First-principles data

Crystal; Space group; Case; Method; Remark; Result
aqueous oxidation of the Si-Si bond of SiH2-SiH2 in the ring SiH2(SiH2)3 (a cluster model of amorphous silicon) by HO2⁻; -; multistep oxidation in 1 M etchant with 3 extra explicit solvent waters; LC-ωPBE-D3(BJ)/SMD//B3LYP-D4; this method missed its lab check; product-complex free energy at 25 °C, referenced to the free reactants -533.6 kJ/mol
cleavage of the NbI–I bond in gas-phase NbI₂; -; -; r2SCAN-D4//ωB97X-D3(BJ); "not checked against measurements; includes a large, rough spin-orbit shift"; bond dissociation energy (BDE) at 0 K 3.48 eV
an O vacancy near the interface of Al2O3 on Al0.25Ga0.75N(0001); -; 0.8 Å into the amorphous Al2O3 from interface 1, the Ga face, (0001), of Al0.25Ga0.75N against Al2O3, at a site bonded to 2 Al + 1 Ga; TASK; "one site in one model; a metastable level in HSE06; the same calculation in HSE06 missed its lab check"; (+1/0) charge transition level above the VBM of Al₀.₂₅Ga₀.₇₅N 1.80 eV
Si(100)-(2×1), with one F on each dimer atom; -; "C atom (in CH3AlCl; bonded to 3 H and Al) of reacted AlMe2Cl (split into CH3AlClF (with F from the slab, on F) and CH3 (on Si)), coverage 0.85 per nm²"; r2SCAN ΔSCF on r2SCAN+rVV10 geometries; "its lab check passed, but had no case like this; other products may be lower"; carbon 1s ionisation energy referred to the adsorbate-free surface's vacuum level after calibration against a single measured line 289.76 eV
a-InGaZnO₄:O_i; -; at a site where it rests at charge 0 as a peroxide ion, with O bonded to Ga at 1.86 Å, Ga at 2.25 Å, and O bonded to Zn at 1.92 Å; HSE; "a learned potential made the glass; not checked against measurements, and a related check on crystals missed; a single hole may be bound too weakly; one site in one model; includes a lasting rearrangement of the glass"; effective U of the defect -0.10 eV
gas-phase reaction Nb((CH₃)₃CN)(N(CH₃)₂)3 + H₂O → Nb((CH₃)₃CNH)(N(CH₃)₂)3(OH); -; -; ωB97X-D3(BJ); -; "atomic charge of Nb in the first reactant from Hirshfeld population analysis 0.78 e; H–O bond length (reacting bond, second reactant) 0.96 angstrom; Mayer bond order (MBO) of the reactive H–O bond in the second reactant 1.00"
gaseous AlClBr; -; name: bromochloroaluminium; r2SCAN-D4//ωB97X-D3(BJ); not checked against measurements; "IP_vert 8.74 eV; EA_vert 1.65 eV; EA (adiabatic) 2.17 eV; vertical detachment energy (VDE) of the anion 2.67 eV"
gaseous VH4⁺; -; triplet, rearranged, cation of: vanadium tetrahydride; B2GP-PLYP-D3(BJ)//ωB97X-D3(BJ); "the singlet is spin-contaminated, so the true gap may differ much; spin-contaminated"; triplet-to-singlet electronic energy change 0.36 eV
α-quartz SiO₂; P3₂21; defect pair of Ge substituting for Si and a H interstitial defect, charge state -1; r²SCAN; such values missed their lab check; "initial-state O 1s core-level shift ΔEB with respect to the perfect crystal for the atom at 1.3 Å from the defect centre -1.76 eV; initial-state O 1s core-level shift ΔEB with respect to the perfect crystal for the atom at 1.7 Å from the defect centre -2.23 eV; initial-state O 1s core-level shift ΔEB with respect to the perfect crystal for the atom at 1.8 Å from the defect centre -2.12 eV; initial-state O 1s core-level shift ΔEB with respect to the perfect crystal for the atom at 2.1 Å from the defect centre -1.83 eV; initial-state Si 2p core-level shift ΔEB with respect to the perfect crystal for the atom at 2.9 Å from the defect centre -1.25 eV; initial-state ΔEB(Si 2p), defective minus perfect crystal, for a single atom 3.2 Å from the defect centre (lower signed value of 2 site types there) -1.43 eV"
bare ruthenium(0001); -; "reaction Ru(tmm)(CO)3 → C7H5O3Ru* + H* (by C-H scission; Ru(tmm)(CO)3 = tricarbonyl(trimethylenemethane)ruthenium) at a full inhibitor layer of pentanenitrile (bound by BuCN → C5H8N* + ½ H2; 2.5 per nm²), surface cell area 1.57 nm²"; r2SCAN+rVV10; -; "partial charge of the reacting C atom at the transition state from Bader analysis -0.29 e; partial charge of the reacting H atom at the transition state from Bader analysis -0.02 e"
amorphous-phase Si₄O₅N₂; -; reaction Si-O + H2O → Si-OH + H-O of one molecule with one Si-O bond, at one Si–O–Si linkage of 94°, 1.64 Å breaking bond selected for a low-energy saddle point, target Si bonded to 3 O and 1 N, leaving O to 2 Si; PBE0-D3(BJ) on r2SCAN+rVV10 geometries; "barely checked against measurements; a learned potential made the glass; probably about 0.2 eV too low, to judge by coupled cluster on molecules"; "saddle-point energy (isolated molecule + pristine glass taken as zero) 0.32 eV; transition-state energy above the molecule's lowest state beside the bond 0.84 eV"
Gd,Sc-codoped t-Hf₀.₅Zr₀.₅O₂ (P42/nmc) with 6.25% Gd and 6.25% Sc on the cation sublattice and 3.12% of O sites vacant for charge compensation; -; unstressed, disorder represented by a single Hf₁₄Zr₁₄Gd₂Sc₂O₆₂ quasirandom cell; r²SCAN; not checked against measurements; "shortest edge length of the pseudo-cubic unit cell 5.104 angstrom; bpc (apc ≤ bpc ≤ cpc) 5.104 angstrom; pseudocubic long-axis length 5.172 angstrom"
thermal ALD of NiAl on Al/Ni-terminated NiAl(110) from NiCp(NO), then Al(CH3)2Cl, then H2; -; doses: 10 Pa for 2 s then 100 Pa for 10 s then 100 Pa for 10 s, with 5 s purges; a mean-field microkinetic model on rev-vdW-DF2 (worse than guessing on published processes); "this model missed its lab check; the model has no sink for the precursor's carbon, so any that stays limits growth; saturation is unsure, as dense layers rebuild the surface; no growth of NiAl, with solid Al2O3 favoured; that may be false, as this functional puts deposition too far uphill"; "net number of Al atoms deposited per unit area per cycle at 400 °C 0.14 atoms/nm²; net number of Ni atoms deposited per unit area per cycle at 400 °C 0.084 atoms/nm²"
hydroxylated m-HfO₂(1̄11) with 2.3 terminal and 2.3 bridging OH groups per nm²; -; "band of the Zn-O stretch of O bonded to two Hf and Zn (mixed with the motion of the slab's own bonds; 2 modes per cell) at the reacting site after the step O-H* + ZnEt2 → O-ZnEt* + C2H6, 1.3 nm² surface cell"; r2SCAN+rVV10; "the product may have lower forms; less sure, as it couples to atoms that were held"; contribution of the assigned motion to the band 18 %
SiO₂ on Si(001); -; Si dangling bond (backed by three Si, a model of the Pb1 centre) near the interface, 0.7 Å deep in Si, measured from interface 2; HSE; "one site in one model; this method missed its lab check"; Fermi-contact term A_iso for Si-29, atom of highest spin density, q = 0 -285.4 MHz
dissociation of adsorbed CCHCHCHC into adsorbed CCHCHCC and H on Cu(111); -; -; rev-vdW-DF2; "this method missed its lab check; a much lower path may exist"; activation barrier relative to the adsorbed reactant 1.77 eV
gaseous YOCl; -; name: chlorooxoyttrium; ωB97M-V//ωB97X-D3(BJ); -; "proportion of Y 5s character in the extra electron's orbital in the optimised anion structure 62 %; proportion of Y 4d character in the extra electron's orbital in the optimised anion structure 8 %; fraction of the relaxed anion's excess-electron orbital outside the occupied free-atom shells 26 %; rms radius of the added electron's orbital at the anion equilibrium geometry 2.6 angstrom"
KCu4As2; R-3m; r2SCAN structure; HSE; -; Fermi velocity averaged over the Fermi surface 8.87 ×10⁵ m/s
interstitial O at the (101) twin boundary in MnP-type NiSi; -; 0.99 solute atoms per nm²; PBEsol + Landauer transport; "the same calculation in r2SCAN missed its lab check on pure metals' clean boundaries; a lower structure may exist; may not be converged"; "additional specific resistance due to the solute 0.33 fΩ m²; specific resistance 1.93 fΩ m²; average probability of electron reflection 55.0 %; ballistic Landauer conductance per unit area 0.2846 ×10¹⁵ S/m²"
zinc-blende InSb; F-43m; Co on In's site, in the growth that favours it most, with chemical potentials relative to the elements of 0 eV for Co and -0.2 eV for In; r2SCAN+rVV10 with HSE06 band edges; "an unsure finite-size correction; not checked against measurements"; "energy of formation for net charge -1 with the electron chemical potential at the VBM 1.68 eV; energy of formation for net charge -2 with the electron chemical potential at the VBM 2.54 eV; defect formation enthalpy with the Fermi energy at midgap 1.50 eV"
isolated neutral Cu–Lu diatomic system; -; b = 0 trajectory on the lowest electronic state found, as a function of relative translational energy; scalar-relativistic LDA; not checked against measurements; "apsis of the collision at 1000 eV 0.643 angstrom; apsis of the collision at 3000 eV 0.4692 angstrom"
β-Si3N4; P63/m; Zn on Si's site, charge -1, spin 1/2, about Cs symmetry, nucleus: Si with 4 N at 1.72 to 1.74 Å, 1.74 Å from the atom with the most spin, mean of 2 alike; DD-PBE0 on HSE06 geometries; the isotropic part lacks core polarization; "²⁹Si isotropic hyperfine coupling constant 28.6 MHz; ²⁹Si anisotropic HFCC A_aniso (A∥ = A_iso + 2A_aniso) 0.34 MHz"
first transition state in the aqueous cleavage of the Si-O bond of Si(OH)3-OSi(OH)F2 (a cluster model of SiO2) by acid hydrolysis with H3O⁺; -; "3 further explicit waters, etchant at 1 mol/L, associative path; at this point: Si-O forms"; B3LYP-D4/C-PCM; -; "length of the Si–O bond to the leaving group 1.681 angstrom; imaginary frequency magnitude 118 1/cm; incipient Si–O bond length 2.283 angstrom; angle of the bond being formed to the leaving-group bond 178 degrees"
Cl_O in amorphous In-Ga-Zn-O (In:Ga:Zn = 4:1:1); -; O site originally coordinated by Zn (2.02 Å) and three In (2.16, 2.16, 2.39 Å), EF at the CBM, referenced to ½Cl₂ and ½O₂; r²SCAN; "a learned potential made the glass; not checked against measurements; one site in one model"; formation energy in charge state +1 0.90 eV